crystal & system & functional & remark & E$_{slab}$+ads − E$_{slab}$ − E$_{ads}$,free [eV] \\
\hline
AlMe2(OiPr) adsorbed on α-cristobalite SiO2(101) with 4.9 Si-CH3 per nm² & coverage 0.61 per nm², intact & r2SCAN+rVV10 & not checked against measurements; counts from the monomer, though the vapour can be largely dimers & -0.50 \\